When NbWS3Se (space group Pmm2) is calculated with vdW-DF-cx, the computed band gap is 0.00 eV.
When Al2PSb (space group P3m1) is calculated with DFT (PBEsol), the formation energy is -0.27 eV per atom.
We ran DFT (PBE) on Si substituting for Al (site 1 of 3) in InAl3O6 (space group R3) (1 in 12) and found that its lattice constant a is 5.013 Å, its lattice constant c is 13.49 Å, its mean distance from the doped site to its 6 nearest neighbours is 1.845 Å and its change in volume per atom is 0.508 %.
We ran PET-OMat-S (machine-learned potential) on Fe4MnPdPt2Ni8 (space group Fmm2) and found that its volume is 12.2 Å³ per atom.
When Zn3Cd2S3Se2 (space group Cm) is calculated with PET-OMat-S (machine-learned potential), the volume is 23.8 Å³ per atom.
When the neutral V_N defect (site 8 of 8) in ZrGe2Si3N8 (space group Pm) (supercell size: 42 atoms) is calculated with r2SCAN+rVV10 (remark: doubtful), the net spin moment of the cell is 1 μB.
When magnesium oxide (space group F-43m) is calculated with revPBE (remark: doubtful: it includes the strain energy of another functional's geometry), the formation energy is -2.43 eV per atom. In experiments on MgO (phase not stated), the formation enthalpy is -146.1 kcal/mol (291 K, possibly amorphous, state uncertain).
We ran DFT (LDA) on the Bi_Sn defect (site 1 of 2) in Si3GeSn2 (space group P3m1) (dopant: Bi, 12.5%) (remark: doubtful) and found that its density of states within about 0.4 eV of the Fermi level is 0.153 states/eV per atom.